Computed values

At the r2SCAN molecular dynamics level, one impact of a neutral 25 eV Ar atom on α-quartz SiO$_{2}$(0001) with 9.7 geminal silanols per nm² after substituting F for 9.7 OH per nm² (normal incidence, aimed 0.1 Å from the highest Si atom, on a line passing 0.91 Å from an F 1.3 Å above the top and 0.10 Å from an Si at the top, slab at 0 K, depths below the host's highest atom, negative above it) (remark: the total energy wasn't well conserved; one trajectory, not a mean) shows a net potential-energy increase ΔE$_{p}$ after 1.2 fs of -0.01 eV, a net potential-energy increase ΔE$_{p}$ after 7.1 fs of 0.12 eV, a net potential-energy increase ΔE$_{p}$ after 13 fs of 1.45 eV, a net potential-energy increase ΔE$_{p}$ after 20.4 fs of 6.76 eV, a net potential-energy increase ΔE$_{p}$ after 29.8 fs of 5.55 eV and a net potential-energy increase ΔE$_{p}$ after 44.2 fs of 11.01 eV.
According to r2SCAN on HSE06 geometries, a nearest-neighbor $\mathrm{Zr_{Hf}}$–$\mathrm{Sc_{Hf}}$ pair in monoclinic hafnium oxide (charge +1, spin 1, about C1 symmetry, nucleus: O with 2 Hf at 2.16 to 2.26 Å and 1 Sc at 2.19 Å, 2.73 Å from the atom with the most spin) has a ¹⁷O quadrupole coupling constant of -10.9 MHz and an integrated spin magnetization in the atom's Voronoi volume of 0.704 electrons.